Calculated properties

compound	system	method	remark	lattice thermal conductivity at 200 K [W/(m K)]	lattice thermal conductivity at 400 K [W/(m K)]	lattice thermal conductivity at 600 K [W/(m K)]
4H-carborundum	indium substitutional on carbon, 4H polytype, hexagonal (h) C site, charge -1, no free-carrier scattering, 1e20 defects/cm³, averaged over directions	HSE06 (partly with r²SCAN force constants) + T-matrix and Boltzmann transport	the same calculation in r2SCAN missed its lab check on dopants that give free carriers; the defect's scattering is probably a little low; from a small supercell, whose images affect the defect strongly	206	114	83.8